Computed values

Formula & Case & Functional & Distance between the carbon solute and its closest copper neighbor [Å] & C solute charge from Bader analysis [e] & C solute Voronoi volume [Å3] \\
\hline
fcc Cu symmetric tilt Σ5 (210)/[001] GB with C solute & most stable solute configuration, Γ = 1/0.86 atoms/nm² & r²SCAN & 2.04 & -0.99 & 8.3 \\